{"compound": "ZrNi2In", "space_group": "P63/mmc", "method": "PBEsol", "elastic constant C33 [GPa]": 233.9, "elastic constant C44 [GPa]": 53.64, "Poisson's ratio (Hill average)": 0.329, "longitudinal speed of sound in a polycrystal [km/s]": 5.193, "transverse speed of sound in a polycrystal [km/s]": 2.621, "elastic Debye temperature [K]": 350.1}
{"compound": "K6S2Se", "space_group": "I4/mmm", "method": "PBEsol", "elastic constant C33 [GPa]": 34.39, "elastic constant C44 [GPa]": 8.52, "Poisson's ratio (Hill average)": 0.286, "longitudinal speed of sound in a polycrystal [km/s]": 3.958, "transverse speed of sound in a polycrystal [km/s]": 2.167, "elastic Debye temperature [K]": 221.5}
{"compound": "Ta2TiSiC4", "space_group": "P3m1", "method": "HSE06", "elastic constant C33 [GPa]": 361.5, "elastic constant C44 [GPa]": 62.58, "Poisson's ratio (Hill average)": 0.319, "longitudinal speed of sound in a polycrystal [km/s]": 6.374, "transverse speed of sound in a polycrystal [km/s]": 3.284, "elastic Debye temperature [K]": 467.6}
{"compound": "Zr3In2Si", "space_group": "P4/mmm", "method": "PBEsol", "elastic constant C33 [GPa]": 170.3, "elastic constant C44 [GPa]": 68.78, "Drude plasma energy (mean over directions) [eV]": 4.318, "Drude plasma energy (in the basal plane) [eV]": 5.069, "Drude plasma energy (along c) [eV]": 2.129, "resistivity times mean free path, ρλ (mean over directions) [10⁻¹⁶ Ω m²]": 14.95}
{"compound": "Sb2GaN2As", "space_group": "P3m1", "method": "HSEsol", "elastic constant C33 [GPa]": 147.3, "elastic constant C44 [GPa]": 47.55, "Poisson's ratio (Hill average)": 0.359, "longitudinal speed of sound in a polycrystal [km/s]": 4.453, "transverse speed of sound in a polycrystal [km/s]": 2.089, "elastic Debye temperature [K]": 266.3}
{"compound": "Y3AsTe2", "space_group": "P-3m1", "method": "HSE06", "elastic constant C33 [GPa]": 99.28, "elastic constant C44 [GPa]": 58.64, "Poisson's ratio (Hill average)": 0.257, "longitudinal speed of sound in a polycrystal [km/s]": 4.517, "transverse speed of sound in a polycrystal [km/s]": 2.582, "elastic Debye temperature [K]": 283.3}
{"compound": "AuCu2PS4", "space_group": "I-42m", "method": "PBEsol", "elastic constant C33 [GPa]": 109.0, "elastic constant C44 [GPa]": 6.02, "Poisson's ratio (Hill average)": 0.422}
{"compound": "intermetallic W5Cr", "space_group": "P4/mmm", "method": "HISS", "elastic constant C33 [GPa]": 607.4, "elastic constant C44 [GPa]": 155.9, "Poisson's ratio (Hill average)": 0.278, "longitudinal speed of sound in a polycrystal [km/s]": 5.646, "transverse speed of sound in a polycrystal [km/s]": 3.129, "elastic Debye temperature [K]": 420.4}
{"compound": "intermetallic Ba2Al3Ag", "space_group": "R-3m", "method": "PBEsol", "elastic constant C33 [GPa]": 84.03, "elastic constant C44 [GPa]": 30.02, "Drude plasma energy (mean over directions) [eV]": 4.082, "Drude plasma energy (in the basal plane) [eV]": 3.920, "Drude plasma energy (along c) [eV]": 4.389, "resistivity times mean free path, ρλ (mean over directions) [10⁻¹⁶ Ω m²]": 18.12}
{"compound": "intermetallic SrTiPt", "space_group": "P4/nmm", "method": "HSE06", "elastic constant C33 [GPa]": 36.20, "elastic constant C44 [GPa]": 25.87, "Poisson's ratio (Hill average)": 0.281, "longitudinal speed of sound in a polycrystal [km/s]": 3.271, "transverse speed of sound in a polycrystal [km/s]": 1.806, "elastic Debye temperature [K]": 204.3}
{"compound": "strontium lithium oxide SrLi2O2", "space_group": "I4_1/amd", "method": "BEEF-vdW", "elastic constant C33 [GPa]": 155.0, "elastic constant C44 [GPa]": 40.87, "Poisson's ratio (Hill average)": 0.254, "longitudinal speed of sound in a polycrystal [km/s]": 6.023, "transverse speed of sound in a polycrystal [km/s]": 3.461, "elastic Debye temperature [K]": 473.0}
{"compound": "ZrTiPt2Cu2In2", "space_group": "P-4m2", "method": "HSE06", "elastic constant C33 [GPa]": 180.8, "elastic constant C44 [GPa]": 59.45, "Poisson's ratio (Hill average)": 0.383, "longitudinal speed of sound in a polycrystal [km/s]": 4.331, "transverse speed of sound in a polycrystal [km/s]": 1.887, "elastic Debye temperature [K]": 249.1}
{"compound": "Nb2Ru3Co", "space_group": "R-3m", "method": "HSE06", "elastic constant C33 [GPa]": 466.5, "elastic constant C44 [GPa]": 106.2, "Poisson's ratio (Hill average)": 0.337, "longitudinal speed of sound in a polycrystal [km/s]": 6.331, "transverse speed of sound in a polycrystal [km/s]": 3.140, "elastic Debye temperature [K]": 431.3}
{"compound": "Ti2AgNiAl2", "space_group": "P-6m2", "method": "PBEsol", "elastic constant C33 [GPa]": 181.8, "elastic constant C44 [GPa]": 45.22, "Drude plasma energy (mean over directions) [eV]": 4.137, "Drude plasma energy (in the basal plane) [eV]": 2.229, "Drude plasma energy (along c) [eV]": 6.435, "resistivity times mean free path, ρλ (mean over directions) [10⁻¹⁶ Ω m²]": 10.04}
{"compound": "cesium lead indium chloride CsPbInCl6", "space_group": "P312", "method": "PBEsol", "elastic constant C33 [GPa]": 11.81, "elastic constant C44 [GPa]": 5.54, "Poisson's ratio (Hill average)": 0.365, "longitudinal speed of sound in a polycrystal [km/s]": 2.307, "transverse speed of sound in a polycrystal [km/s]": 1.064, "elastic Debye temperature [K]": 108.0}
{"compound": "LaRhGe", "space_group": "P4/nmm", "method": "HSE06", "elastic constant C33 [GPa]": 50.32, "elastic constant C44 [GPa]": 35.42, "Poisson's ratio (Hill average)": 0.208, "longitudinal speed of sound in a polycrystal [km/s]": 3.888, "transverse speed of sound in a polycrystal [km/s]": 2.361, "elastic Debye temperature [K]": 275.7}